We ran DFT (r2SCAN) on Ag solute atom at the Σ9 (221) symmetric tilt grain boundary about the [1-10] axis in body-centred cubic Mo (one segregated atom for every 0.89 nm² of boundary) (remark: not checked against measurements) and found that its energy change on moving the solute from a substitutional site in bulk Mo to its most stable site on either fracture surface is -2.52 eV.
We ran r²SCAN+rVV10 on an antiparallel bilayer of HfS2 on GaS with its upper layer shifted 7/12 of the cell's long diagonal from AbbA AcB stacking (sites lettered from the bottom, anions in capitals, strained to a common lattice, AbbA BaC is at 1/3) (remark: not checked against measurements) and found that its E − E(AbbA BaC) is -0.89 meV per unit cell, its vdW gap d_vdW (atomic plane to atomic plane) is 3.148 Å and its potential step ΔV (upper minus lower vacuum) is -37.7 mV.
When zb-Al0.67Sc0.33N with 2.08% of the cation sites and 2.08% of the N sites left vacant for charge compensation (relaxed lattice parameters and positions (zero stress), one Al31Sc16N47 SQS, no configurational averaging) is calculated with HSE06 on r²SCAN+rVV10 geometries (remark: this method missed its lab check), the calculated band-gap energy (counting any defect levels) is 1.54 eV.
We ran hybrid DFT (HSE06) on Co at the Ti position in anatase (TiO2) (most stable configuration of each charge state) (remark: not checked against measurements) and found that its double acceptor level (-/2-) above E_v is 2.38 eV, its linear pressure coefficient of ε(-1/-2) − E_VBM is 23 meV/GPa and its pressure coefficient of the depth of the (-1/-2) charge transition level below the conduction band edge is -24 meV/GPa.
We ran r²SCAN + T-matrix and Boltzmann transport on Nb at the C position in 4H-SiC (polytype 4H, C k-site, q = +2, 1 unpaired e⁻, Nb relaxed off-site, carrier scattering excluded, N_def = 1E20/cm³, directional avg.) (remark: this method missed its lab check on dopants that give free carriers; leaves out scattering by the defect's spin or reorientation) and found that its κ_lat at room temperature with the defects modeled as pure mass disorder is 175 W m⁻¹ K⁻¹.
We ran harmonic transition-state theory on rev-vdW-DF2 on RuH2* dissociation to RuH* + H* at the (0001) surface of ruthenium (remark: this method missed its lab check on barriers) and found that its 200 °C forward rate constant, log10(k/s⁻¹) is 11.9, its 300 °C forward rate constant, log10(k/s⁻¹) is 12.1, its 400 °C forward rate constant, log10(k/s⁻¹) is 12.2 and its 300 °C reverse rate constant per site at unit coverages, log10(k/s⁻¹) is 11.1.
When As at the N position in wurtzite GaN in P63mc, no. 186 (charge +1, spin 1/2, about C1 symmetry, nucleus: Ga with 3 N at 1.92 to 1.93 Å and 1 As at 2.28 Å, 2.28 Å from the atom with the most spin) is calculated with PBEsol on HSE06 geometries (remark: the isotropic part lacks core polarization), the isotropic hf interaction constant a of ⁶⁹Ga is -32.5 MHz and the anisotropic part (A∥ − a_iso)/2 of the ⁶⁹Ga hyperfine interaction is 1.72 MHz.
When dissociative ionization of gas-phase FeF2(CO) by electron impact to give FeF(CO)⁺ + F + 2e⁻ is calculated with CCSD(T)//ωB97X-D3(BJ) (remark: not checked against measurements), the thermochemical threshold E_th(0 K) is 12.89 eV.
We ran r²SCAN+rVV10 on a 4-atom Ru cluster on monolayer 1T-PtSe2 (lowest flat-lying form) and found that its closest Ru···Ru contact within the cluster is 2.33 Å, its min. distance to a surface selenium atom is 2.31 Å, its Bader charge transfer from the cluster to the support (positive when the cluster loses electrons) is 0.72 e, its sum of the Hirshfeld spin moments of the cluster atoms is 4.0 μB and its adhesion energy from a single-point free-cluster reference at the supported geometry (positive if bound) is 4.82 eV.
When monoclinic (P21/c) Hf0.5Zr0.5O2 with N on 6.25% of the anion sites and compensating vacancies on 3.12% of the O sites (stress-free, one quasi-random Hf16Zr16O58N4 cell) is calculated with DFT (r2SCAN) (remark: not checked against measurements), the relative energy with respect to the ferroelectric Pca2_1 phase is -59.7 meV per formula unit.
When an isolated Bi atom on a single MoS2 layer is calculated with rev-vdW-DF2 (remark: the same calculation in r2SCAN+rVV10 missed its lab check on barriers), the hopping barrier along the easiest diffusion direction is 0.040 eV.
When H at the F position in rhombohedral AlF3 is calculated with G₀W₀@r²SCAN + r²SCAN relaxation energies (remark: the host's gap may be too narrow; not converged with the cell's size; not checked against measurements), the transition level (2+/0) above E_v is 6.09 eV.
When Ga at the Al position in YAl3N4 in Cm, no. 8 (ordered alloy, Wyckoff position 2a, neighbors: 4 N, mean distance 1.96 Å, optimal growth conditions for incorporation on this site, element-referenced chemical potentials Ga: 0 eV, Al: -1.96 eV) is calculated with r²SCAN with HSE06 band edges (remark: a lower state may be missing; the host itself is unstable; the chemical potentials are unsure; not checked against measurements), the energy of formation for net charge 0 with the electron chemical potential at the VBM is -0.21 eV, the energy of formation for net charge -1 with the electron chemical potential at the VBM is 3.94 eV, the energy of formation for net charge -2 with the electron chemical potential at the VBM is 7.38 eV and the defect formation energy with E_F halfway between the VBM and CBM is -0.21 eV.
We ran B3LYP-D4/C-PCM on the third intermediate in the aqueous cleavage of the Ge-O bond of Ge(OH)F2-OGe(OH)3 (a cluster model of GeO2) by HF with H3O⁺ (3 further explicit waters, etchant at 1 mol/L, its parts already together, associative path; at this point: adduct) and found that its internuclear distance of the scissile Ge–O bond to the leaving group is 1.948 Å.
When the gas-phase protolysis ScBr3 + HCl → ScBr2Cl + HBr is calculated with ωB97M-V//ωB97X-D3(BJ) (remark: this method missed its lab check on transition metals' reaction enthalpies), the ΔH of reaction at 298 K is -0.3 kJ mol⁻¹, the Δ_rG(100 °C, 1 bar) is -4.7 kJ mol⁻¹, the Δ_rG(200 °C, 1 bar) is -6.0 kJ mol⁻¹, the Δ_rG(300 °C, 1 bar) is -7.4 kJ mol⁻¹ and the Δ_rG(400 °C, 1 bar) is -8.7 kJ mol⁻¹.
When a Ge dangling bond (Ge_3≡Ge•) with added H near the Al2O3/Ge(001) interface (depth 0.5 Å in the Ge, lower (001) face against Al2O3, interface 2) is calculated with HISS (remark: one site in one model; shallow levels aren't counted; a lower structure may be missing), the charge state stable for all Fermi levels in the Ge band gap is 0.00 e.
We ran RPBE on r²SCAN geometries on manganese on an aluminum site at an antiphase domain boundary lying on (111) in Al3Sc in Pm-3m, no. 221 (displacement vector 1/2[1-10]) (remark: not checked against measurements) and found that its segregation energy at the site closest to the fault plane (negative = bound) is 0.088 eV and its minimum segregation energy among sites near the fault, negative if attractive is -0.346 eV.
We ran DFT (r2SCAN) on an isolated [110] wire in vacuum, 0.93 nm in diameter, of NbP in I41md, no. 109 (20 atoms per unit cell, composition Nb10P10, T = 300 K, transport along the wire axis) (remark: not checked against measurements; partly reconstructed from the ideal cut; magnetic here, unlike the bulk, perhaps spuriously; functionals differ widely on its moments; another spin state competes; the k-mesh may miscount a channel) and found that its ballistic quantum conductance at ΔE_F = -0.2 eV is 3.38 G₀, its ballistic quantum conductance at ΔE_F = -0.1 eV is 3.37 G₀, its ballistic quantum conductance at ΔE_F = +0.1 eV is 4.28 G₀ and its ballistic quantum conductance at ΔE_F = +0.2 eV is 3.51 G₀.
We ran DFT (r2SCAN) on Ti at the Ru(0001)/O-terminated α-quartz SiO2(0001) coincidence interface (Ru replaced by a solute atom 0.8 Å from the interface, coverage one solute per 0.82 nm², 13 and 4 surface cells matched, relative rotation 13.9°, SiO2 strained -0.9% and -0.9%) (remark: not checked against measurements; an idealized interface, with no sites tried inside the SiO2; a lower, rearranged form isn't counted) and found that its dopant or impurity segregation energy, bulk Ru substitutional site as zero (negative if trapped) is -2.39 eV.
We ran hybrid DFT (HSE06) on GaN (wurtzite), Be content 8.33% and Zr content 8.33% of cation sites (relaxed lattice parameters and positions (zero stress), one Ga40Be4Zr4N48 SQS, no configurational averaging) (remark: not checked against measurements) and found that its longitudinal acoustic velocity along c (open circuit) is 7.75 km/s.
We ran LAK on r²SCAN geometries on an O atom (bonded to 1 In and 3 Ga at 1.96 to 2.28 Å) in amorphous ternary oxide containing indium and gallium in a mole ratio of 2 to 1 (sample 1, generated by quenching, no defect introduced) (remark: such values missed their lab check; a learned potential made the glass; the sign means little, as η is near 1) and found that its ¹⁷O quadrupole coupling constant (C_Q) is -1.78 MHz.
We ran DFT-PBEsol on Ru6 cluster on Cu(111) (best structure from the search, no reaction with the substrate) (remark: the same calculation in r2SCAN+rVV10 missed its lab check) and found that its per-atom dissociation energy of the supported cluster into isolated adatoms is 2.00 eV, its ΔE for detaching one adatom to infinite separation on the surface is 2.93 eV, its formation energy per atom with respect to bulk metal is 1.90 eV, its cluster binding energy per atom with respect to atoms in vacuum (> 0 if bound) is 5.86 eV, its ΔE of fission into supported clusters of size 4 and 2 is 2.53 eV and its ΔE of fission into supported clusters of size 3 and 3 is 3.30 eV.
When Y2ReC2 in Pnma, no. 62 (lattice parameters b < a < c) is calculated with DFT (r2SCAN), the length of lattice vector a is 6.573 Å, the cell parameter along the b axis is 5.118 Å and the c-axis length is 9.888 Å.
We ran r²SCAN-D4/SMD//B3LYP-D4 with no outer waters on the ligand substitution reaction [In(H2O)6]³⁺ + C2H3N3 → [In(C2H3N3)(H2O)5]³⁺ + H2O in water (ligand, in any protonation state: 1,2,4-triazole) (remark: the same calculation in ωB97M-V/SMD missed its lab check; the method's mean absolute error on like measurements is 8.8 log units) and found that its log10 of the complex formation constant at 25 °C is 1.3.
When cyclo-CH2CH2CHCHCH adsorbed on the Ni/Si-terminated NiSi(111) surface is calculated with r²SCAN+rVV10//rev-vdW-DF2 (remark: the same calculation in rev-vdW-DF2 missed its lab check), the E_f (vs. CH4(g), H2(g)) is 3.44 eV.
We ran PBE0-D3(BJ)/SMD//B3LYP-D4 on Si–H oxidation in SiH2(SiH3)–H (Si model cluster) by HO2⁻(aq) (stepwise oxidative pathway, 1 M etchant, 3 added explicit waters) (remark: this method missed its lab check) and found that its reactant-complex free energy at 25 °C, referenced to the free reactants is 28.2 kJ mol⁻¹, its ΔG of TS1 for Si-O bond formation at 25 °C with respect to the separate reactants is 32.0 kJ mol⁻¹, its ΔG(INT) vs. separated reactants (adduct, 25 °C) is 23.3 kJ mol⁻¹, its Gibbs energy at 25 °C of the second activated complex (formation of H–O, scission of Si–H and O–O, transfer of hydrogen) taking the separated reactants as zero is 68.7 kJ mol⁻¹ and its Gibbs free energy of the product complex relative to the separated reactants at 25 °C is -412.7 kJ mol⁻¹.
We ran ωB97M-V/C-PCM//B3LYP-D4 on the aqueous cleavage of the Sn-O bond of Sn(CH3)(OH)2-OSn(OH)2CH3 (a cluster model of a tin-oxo resist) by acetic acid (3 additional explicit H₂O, etchant at 1 mol L⁻¹, path starting with binding of the new group at the metal center) (remark: this method missed its lab check; includes the metal's uptake of water; the metal may hold too few waters; forms with a further bridge, which can be much lower, were left out) and found that its reactant-complex free energy at 25 °C, referenced to the free reactants is 0.2 kJ mol⁻¹, its ΔG(INT) relative to isolated reactants (bond unbroken, new metal-bound group other than H₂O, T = 25 °C) is -31.9 kJ mol⁻¹ and its Gibbs free energy of the product complex relative to the separated reactants at 25 °C is -14.8 kJ mol⁻¹.
When an O atom (bonded to 3 In and 1 Zn; 3.43 Å from the defect) at interstitial H (charge -1; as H on metal; nearest metals In at 1.9 Å, In at 1.9 Å, In at 2.4 Å, Zn at 2.7 Å and In at 3.0 Å) in non-crystalline In–Ga–Zn oxide with [In]:[Ga]:[Zn] = 10:1:1 is calculated with LAK on r²SCAN geometries (remark: such values missed their lab check; a learned potential made the glass; usually not the lowest form at this charge), the ¹⁷O quadrupole coupling constant (C_Q) is 1.13 MHz.
When the aqueous cleavage of the Si-N bond of Si(NH2)3-NHSiH3 (a cluster model of silicon nitride) by H2O2 (keeping its O-O bond) (1 M etchant, 3 more waters treated explicitly, associative channel) is calculated with LC-ωPBE-D3(BJ)/SMD//B3LYP-D4 (remark: this method missed its lab check; ωB97M-V's Si-N barriers are far below those from measured etch rates), the ΔG‡ at 25 °C (maximum rise in G from the reactants or any prior minimum) is 53.6 kJ mol⁻¹ and the log10(k_Eyring/s⁻¹) per bond at 25 °C with 1 mol/L etchant is 3.4.
When the Mn-H pair (Mn on Al's site and interstitial H) in Al in Fm-3m (108-site supercell, 1.70 Å apart, sharing 4 host neighbours, H beside 5 Al) is calculated with DFT (r2SCAN), the minimum H-Al distance is 2.03 Å.
We ran DFT (r2SCAN) on Ba-doped m-ZrO2 (P21/c), 6.25 cat% Ba, with 3.12% compensating O vacancies (relaxed lattice parameters and positions (zero stress), one Zr30Ba2O62 SQS, no configurational averaging) (remark: not checked against measurements) and found that its minimum pseudocubic lattice parameter is 5.138 Å, its intermediate-length cell edge in the pseudocubic setting is 5.294 Å and its longest pseudocubic axis is 5.334 Å.
When substitutional Mg on the Ga site at a perfect screw dislocation in GaAs in F-43m, no. 216 (Burgers vector 1/2⟨110⟩, line along ⟨110⟩, core structure: glide set, reconstructed with a double period, one defect per 16.0 Å of line) is calculated with HSE06 on r²SCAN geometries (remark: not checked against measurements), the stable q (core site, E_F − E_V = E_g/2) is -1 e, the most stable charge state in the bulk with the Fermi level at mid-gap is -1 e and the Fermi level above the bulk VBM at which the defect at the core changes between charge states +1 and -1 is 0.43 eV.